DFT results

Ba<sub>2</sub>ScPd<sub>4</sub>Sn<sub>3</sub> (P-4m2)
functional: r²SCAN+SOC
density of states N(E) averaged over approximately E<sub>F</sub> ± 0.4 eV: 0.614 states/eV per atom